Relaxed structures from a DFT study of Ru(tmm)(CO)3 adsorbed on Al-terminated RuAl(100) precovered with 16.1 H per nm²

They can include metastable forms and reference structures, such as a clean host or a free molecule. Learned potentials proposed many of the starting structures, and made any amorphous part.

A slab (Al72C7H32O3Ru55), relaxed in rev-vdW-DF2 with the first 72 atoms held:
169
Lattice="12.6974 0 0 0 12.6974 0 0 0 27.5" pbc="T T F"
Al 0 0 6
Al 4.233 0 6
Al 8.465 0 6
Al 2.116 2.116 6
Al 6.349 2.116 6
Al 10.581 2.116 6
Al 0 4.233 6
Al 4.233 4.233 6
Al 8.465 4.233 6
Al 2.116 6.349 6
Al 6.349 6.349 6
Al 10.581 6.349 6
Al 0 8.465 6
Al 4.233 8.465 6
Al 8.465 8.465 6
Al 2.116 10.581 6
Al 6.349 10.581 6
Al 10.581 10.581 6
Ru 2.116 0 7.496
Ru 6.349 0 7.496
Ru 10.581 0 7.496
Ru 0 2.116 7.496
Ru 4.233 2.116 7.496
Ru 8.465 2.116 7.496
Ru 2.116 4.233 7.496
Ru 6.349 4.233 7.496
Ru 10.581 4.233 7.496
Ru 0 6.349 7.496
Ru 4.233 6.349 7.496
Ru 8.465 6.349 7.496
Ru 2.116 8.465 7.496
Ru 6.349 8.465 7.496
Ru 10.581 8.465 7.496
Ru 0 10.581 7.496
Ru 4.233 10.581 7.496
Ru 8.465 10.581 7.496
Al 0 0 8.993
Al 4.233 0 8.993
Al 8.465 0 8.993
Al 2.116 2.116 8.993
Al 6.349 2.116 8.993
Al 10.581 2.116 8.993
Al 0 4.233 8.993
Al 4.233 4.233 8.993
Al 8.465 4.233 8.993
Al 2.116 6.349 8.993
Al 6.349 6.349 8.993
Al 10.581 6.349 8.993
Al 0 8.465 8.993
Al 4.233 8.465 8.993
Al 8.465 8.465 8.993
Al 2.116 10.581 8.993
Al 6.349 10.581 8.993
Al 10.581 10.581 8.993
Ru 2.116 0 10.489
Ru 6.349 0 10.489
Ru 10.581 0 10.489
Ru 0 2.116 10.489
Ru 4.233 2.116 10.489
Ru 8.465 2.116 10.489
Ru 2.116 4.233 10.489
Ru 6.349 4.233 10.489
Ru 10.581 4.233 10.489
Ru 0 6.349 10.489
Ru 4.233 6.349 10.489
Ru 8.465 6.349 10.489
Ru 2.116 8.465 10.489
Ru 6.349 8.465 10.489
Ru 10.581 8.465 10.489
Ru 0 10.581 10.489
Ru 4.233 10.581 10.489
Ru 8.465 10.581 10.489
Al 2.102 2.124 11.908
Al 6.362 2.111 11.902
Al 10.579 2.118 11.947
Al 10.598 6.337 11.911
Al 6.334 6.355 11.91
Al 2.137 10.564 11.935
Al 6.345 10.576 11.934
Al 10.568 10.591 11.911
Al 12.694 0.015 11.954
Al 0 4.237 11.971
Al 4.227 4.246 11.958
Al 8.469 4.227 11.954
Al 2.122 6.359 11.964
Al 0.013 8.444 11.962
Al 4.222 8.465 11.973
Al 8.458 8.47 11.956
Al 4.233 12.684 11.954
Al 8.466 12.696 11.963
Ru 0.004 10.58 13.421
Ru 10.572 0.029 13.515
Ru 4.233 2.108 13.495
Ru 8.482 2.12 13.531
Ru 12.671 2.106 13.518
Ru 6.348 4.231 13.512
Ru 10.575 4.212 13.527
Ru 2.121 4.25 13.529
Ru 8.467 6.346 13.509
Ru 0.032 6.358 13.547
Ru 6.341 8.47 13.544
Ru 10.576 8.454 13.5
Ru 8.482 10.576 13.546
Ru 2.116 12.693 13.513
Ru 6.352 12.682 13.524
Ru 4.215 6.362 13.587
Ru 2.116 8.452 13.586
Ru 4.221 10.58 13.558
Al 2.091 2.117 14.632
Al 6.358 2.108 14.641
Al 10.604 6.336 14.643
Al 6.359 6.341 14.655
Al 10.674 10.594 14.661
Al 2.007 10.603 14.773
Al 6.378 10.594 14.77
Al 4.226 0.001 14.927
Al 8.485 0.006 14.946
Al 4.227 4.21 14.917
Al 8.476 4.222 14.947
Al 12.687 4.218 14.927
Al 8.48 8.466 14.935
Al 12.674 12.617 14.937
Al 10.596 2.112 14.985
Al 2.116 6.341 15.015
Al 4.204 8.497 14.971
Al 12.681 8.564 14.95
H 6.347 0.014 15.207
H 10.562 0.038 15.192
H 2.128 0.079 15.194
H 0.01 2.078 15.196
H 4.225 2.095 15.18
H 8.462 2.117 15.212
H 2.113 4.15 15.2
H 6.351 4.212 15.2
H 10.57 4.235 15.208
H 8.48 6.352 15.196
H 12.666 6.382 15.221
H 6.349 8.35 15.218
H 10.564 8.376 15.186
H 4.205 10.626 15.215
H 8.553 10.58 15.223
H 4.267 6.394 15.276
H 2.121 8.414 15.26
H 4.244 0.044 16.535
H 4.282 4.072 16.516
H 12.675 4.197 16.527
H 8.401 4.295 16.549
H 8.492 8.408 16.542
H 0.017 12.688 16.538
H 8.43 12.679 16.548
H 10.567 2.122 16.576
H 12.619 8.491 16.561
O 6.341 10.432 16.709
O 2.088 10.686 16.755
C 2.099 6.151 17.027
H 2.229 5.063 17.154
C 5.557 9.64 17.164
H 1.052 6.362 17.299
C 2.889 9.975 17.287
H 4.861 5.876 17.502
Ru 4.133 8.778 17.932
C 2.966 6.77 18.064
C 4.364 6.52 18.231
H 1.379 8.034 18.818
C 2.405 7.701 18.985
H 4.772 6.448 19.24
C 4.719 9.171 19.754
H 2.728 7.7 20.026
O 5.063 9.574 20.774

A slab (Al72C7H32O3Ru55), relaxed in rev-vdW-DF2 with the first 72 atoms held:
169
Lattice="12.6974 0 0 0 12.6974 0 0 0 27.5" pbc="T T F"
Al 0 0 6
Al 4.233 0 6
Al 8.465 0 6
Al 2.116 2.116 6
Al 6.349 2.116 6
Al 10.581 2.116 6
Al 0 4.233 6
Al 4.233 4.233 6
Al 8.465 4.233 6
Al 2.116 6.349 6
Al 6.349 6.349 6
Al 10.581 6.349 6
Al 0 8.465 6
Al 4.233 8.465 6
Al 8.465 8.465 6
Al 2.116 10.581 6
Al 6.349 10.581 6
Al 10.581 10.581 6
Ru 2.116 0 7.496
Ru 6.349 0 7.496
Ru 10.581 0 7.496
Ru 0 2.116 7.496
Ru 4.233 2.116 7.496
Ru 8.465 2.116 7.496
Ru 2.116 4.233 7.496
Ru 6.349 4.233 7.496
Ru 10.581 4.233 7.496
Ru 0 6.349 7.496
Ru 4.233 6.349 7.496
Ru 8.465 6.349 7.496
Ru 2.116 8.465 7.496
Ru 6.349 8.465 7.496
Ru 10.581 8.465 7.496
Ru 0 10.581 7.496
Ru 4.233 10.581 7.496
Ru 8.465 10.581 7.496
Al 0 0 8.993
Al 4.233 0 8.993
Al 8.465 0 8.993
Al 2.116 2.116 8.993
Al 6.349 2.116 8.993
Al 10.581 2.116 8.993
Al 0 4.233 8.993
Al 4.233 4.233 8.993
Al 8.465 4.233 8.993
Al 2.116 6.349 8.993
Al 6.349 6.349 8.993
Al 10.581 6.349 8.993
Al 0 8.465 8.993
Al 4.233 8.465 8.993
Al 8.465 8.465 8.993
Al 2.116 10.581 8.993
Al 6.349 10.581 8.993
Al 10.581 10.581 8.993
Ru 2.116 0 10.489
Ru 6.349 0 10.489
Ru 10.581 0 10.489
Ru 0 2.116 10.489
Ru 4.233 2.116 10.489
Ru 8.465 2.116 10.489
Ru 2.116 4.233 10.489
Ru 6.349 4.233 10.489
Ru 10.581 4.233 10.489
Ru 0 6.349 10.489
Ru 4.233 6.349 10.489
Ru 8.465 6.349 10.489
Ru 2.116 8.465 10.489
Ru 6.349 8.465 10.489
Ru 10.581 8.465 10.489
Ru 0 10.581 10.489
Ru 4.233 10.581 10.489
Ru 8.465 10.581 10.489
Al 8.483 0.001 11.913
Al 2.101 2.083 11.934
Al 6.385 2.155 11.947
Al 4.267 4.258 11.942
Al 2.122 6.392 11.94
Al 0.004 12.695 11.93
Al 4.203 12.665 11.912
Al 10.58 2.122 11.977
Al 8.458 4.24 11.985
Al 12.652 4.236 11.953
Al 6.352 6.345 11.99
Al 10.571 6.347 11.98
Al 8.46 8.45 11.975
Al 0.004 8.464 11.977
Al 4.233 8.459 11.983
Al 2.116 10.582 11.98
Al 6.344 10.555 11.968
Al 10.589 10.577 11.971
Ru 6.337 0.021 13.402
Ru 4.256 2.116 13.41
Ru 2.104 4.232 13.37
Ru 10.574 0.006 13.52
Ru 8.454 2.135 13.544
Ru 10.585 4.224 13.533
Ru 0 6.345 13.521
Ru 4.24 6.327 13.54
Ru 8.454 6.343 13.53
Ru 6.341 8.476 13.548
Ru 10.584 8.468 13.527
Ru 0.009 10.572 13.545
Ru 4.229 10.575 13.542
Ru 8.466 10.559 13.511
Ru 2.129 0.021 13.567
Ru 0.022 2.132 13.552
Ru 6.322 4.203 13.588
Ru 2.122 8.468 13.555
Al 8.396 12.688 14.644
Al 12.689 0.001 14.691
Al 4.299 0.051 14.678
Al 2.228 2.233 14.806
Al 4.135 4.145 14.843
Al 2.116 6.293 14.764
Al 0.046 4.241 14.925
Al 6.35 10.664 14.945
Al 6.284 2.052 14.963
Al 10.576 2.14 14.969
Al 8.464 4.25 14.968
Al 6.351 6.346 14.978
Al 10.574 6.342 14.96
Al 4.247 8.456 14.978
Al 8.456 8.451 14.97
Al 12.69 8.452 14.971
Al 2.129 10.572 14.986
Al 10.572 10.566 14.96
H 2.144 0.04 15.243
H 10.539 0.006 15.198
H 8.487 2.135 15.213
H 12.68 2.095 15.216
H 10.607 4.232 15.199
H 4.28 6.337 15.201
H 8.465 6.355 15.197
H 12.678 6.367 15.19
H 2.119 8.424 15.225
H 6.348 8.503 15.215
H 10.578 8.464 15.195
H 8.482 10.544 15.184
H 0 10.582 15.222
H 4.227 10.565 15.213
H 6.311 4.218 15.257
H 0.047 4.215 16.522
H 6.363 10.789 16.547
H 10.583 2.031 16.565
H 8.491 4.253 16.562
H 6.306 6.307 16.576
H 10.594 6.345 16.55
H 0.031 8.428 16.564
H 4.206 8.431 16.573
H 8.467 8.48 16.561
H 2.13 10.681 16.583
H 10.571 10.68 16.554
O 2.294 5.901 16.684
C 2.792 4.815 16.888
C 6.457 1.927 16.977
H 6.803 0.891 17.14
C 1.734 1.885 17.198
H 7.289 2.609 17.216
O 0.904 1.091 17.414
Ru 3.212 3.113 17.501
H 4.399 0.252 17.646
C 5.346 2.181 17.913
C 4.366 1.199 18.201
H 5.774 4.296 18.184
C 5.15 3.469 18.536
H 3.933 1.108 19.197
C 2.452 3.37 19.237
H 4.94 3.502 19.606
O 1.936 3.642 20.227

A slab (Al72C7H32O3Ru55), relaxed in rev-vdW-DF2 with the first 72 atoms held:
169
Lattice="12.6974 0 0 0 12.6974 0 0 0 27.5" pbc="T T F"
Al 0 0 6
Al 4.233 0 6
Al 8.465 0 6
Al 2.116 2.116 6
Al 6.349 2.116 6
Al 10.581 2.116 6
Al 0 4.233 6
Al 4.233 4.233 6
Al 8.465 4.233 6
Al 2.116 6.349 6
Al 6.349 6.349 6
Al 10.581 6.349 6
Al 0 8.465 6
Al 4.233 8.465 6
Al 8.465 8.465 6
Al 2.116 10.581 6
Al 6.349 10.581 6
Al 10.581 10.581 6
Ru 2.116 0 7.496
Ru 6.349 0 7.496
Ru 10.581 0 7.496
Ru 0 2.116 7.496
Ru 4.233 2.116 7.496
Ru 8.465 2.116 7.496
Ru 2.116 4.233 7.496
Ru 6.349 4.233 7.496
Ru 10.581 4.233 7.496
Ru 0 6.349 7.496
Ru 4.233 6.349 7.496
Ru 8.465 6.349 7.496
Ru 2.116 8.465 7.496
Ru 6.349 8.465 7.496
Ru 10.581 8.465 7.496
Ru 0 10.581 7.496
Ru 4.233 10.581 7.496
Ru 8.465 10.581 7.496
Al 0 0 8.993
Al 4.233 0 8.993
Al 8.465 0 8.993
Al 2.116 2.116 8.993
Al 6.349 2.116 8.993
Al 10.581 2.116 8.993
Al 0 4.233 8.993
Al 4.233 4.233 8.993
Al 8.465 4.233 8.993
Al 2.116 6.349 8.993
Al 6.349 6.349 8.993
Al 10.581 6.349 8.993
Al 0 8.465 8.993
Al 4.233 8.465 8.993
Al 8.465 8.465 8.993
Al 2.116 10.581 8.993
Al 6.349 10.581 8.993
Al 10.581 10.581 8.993
Ru 2.116 0 10.489
Ru 6.349 0 10.489
Ru 10.581 0 10.489
Ru 0 2.116 10.489
Ru 4.233 2.116 10.489
Ru 8.465 2.116 10.489
Ru 2.116 4.233 10.489
Ru 6.349 4.233 10.489
Ru 10.581 4.233 10.489
Ru 0 6.349 10.489
Ru 4.233 6.349 10.489
Ru 8.465 6.349 10.489
Ru 2.116 8.465 10.489
Ru 6.349 8.465 10.489
Ru 10.581 8.465 10.489
Ru 0 10.581 10.489
Ru 4.233 10.581 10.489
Ru 8.465 10.581 10.489
Al 8.464 0.033 11.934
Al 2.116 2.116 11.925
Al 6.351 6.307 11.909
Al 8.504 8.425 11.925
Al 4.2 8.466 11.935
Al 6.313 10.617 11.892
Al 10.623 10.579 11.909
Al 0.008 0 11.966
Al 4.228 0.005 11.967
Al 6.362 2.116 11.967
Al 10.566 2.136 11.973
Al 4.232 4.225 11.966
Al 8.469 4.231 11.988
Al 12.688 4.242 11.983
Al 10.592 6.338 11.973
Al 2.096 6.365 11.973
Al 0.001 8.461 11.989
Al 2.116 10.568 11.967
Ru 6.369 8.461 13.364
Ru 8.468 10.561 13.364
Ru 6.342 0.007 13.545
Ru 10.589 0.022 13.533
Ru 4.258 2.112 13.535
Ru 12.67 2.116 13.525
Ru 6.345 4.218 13.534
Ru 2.117 4.259 13.525
Ru 4.21 6.34 13.532
Ru 0.015 10.585 13.534
Ru 4.226 10.588 13.544
Ru 2.121 12.673 13.535
Ru 8.462 2.095 13.564
Ru 10.57 4.247 13.562
Ru 8.485 6.375 13.552
Ru 12.683 6.36 13.562
Ru 10.554 8.445 13.552
Ru 2.137 8.468 13.564
Al 2.112 2.121 14.632
Al 6.359 6.399 14.62
Al 6.411 10.518 14.604
Al 10.531 10.571 14.621
Al 4.339 8.464 14.758
Al 8.466 12.591 14.76
Al 8.451 4.222 14.947
Al 0.01 8.479 14.948
Al 6.36 2.12 14.993
Al 10.57 2.138 14.985
Al 4.234 4.229 14.964
Al 12.692 4.238 14.954
Al 2.095 6.36 14.985
Al 10.548 6.382 14.999
Al 8.351 8.578 14.959
Al 2.112 10.57 14.993
Al 0.004 12.695 14.964
Al 4.234 12.695 14.976
H 2.12 0.003 15.213
H 6.344 0.001 15.222
H 10.59 0.037 15.212
H 8.465 2.042 15.235
H 4.231 2.113 15.213
H 12.693 2.113 15.202
H 2.12 4.237 15.202
H 6.334 4.25 15.208
H 10.574 4.252 15.229
H 4.196 6.34 15.211
H 8.453 6.376 15.23
H 12.678 6.355 15.229
H 2.191 8.466 15.235
H 10.553 8.476 15.229
H 4.232 10.586 15.221
H 12.68 10.596 15.208
H 8.387 4.25 16.544
H 12.678 8.543 16.545
H 6.373 2.074 16.587
H 10.549 2.086 16.581
H 0.032 4.201 16.553
H 4.234 4.24 16.563
H 2.146 6.38 16.581
H 2.158 10.557 16.587
H 4.24 12.69 16.575
H 12.691 12.696 16.564
O 4.983 8.494 16.786
O 8.436 11.946 16.786
C 10.452 6.478 17.031
C 6.121 8.696 17.088
C 8.233 10.808 17.088
H 10.236 5.428 17.29
H 11.501 6.693 17.291
Ru 7.874 9.055 17.649
H 7.872 6.025 17.89
C 9.602 7.327 17.89
H 10.904 9.057 17.891
C 8.307 6.916 18.352
C 10.013 8.622 18.354
H 8.078 7.016 19.414
H 9.914 8.85 19.416
C 7.409 9.519 19.503
O 7.04 9.889 20.524
